When PtNiTa (Pbcm) (temperature: 1600) is calculated with PET-MAD, the difference between the largest and the smallest expansion along the cell's axes, from 300 K to 1600 K, in dynamics under a universal potential is 2.9 10⁻⁶/K.